When tetragonal La₂ZnSnBi₃ (P4̄m2, #115) is calculated with r2SCAN+rVV10, the per-atom electron population of the occupied La(5d) states is 2.2, the per-atom electron population of the occupied La(4f) states is 0.2, the band center ε_4f − E_F of occupied La states is -1.17 eV, the per-atom electron population of the occupied Zn(3d) states is 9.9, the band center ε_3d − E_F of occupied Zn states is -7.66 eV and the per-atom electron population of the occupied Sn(5s) states is 1.5.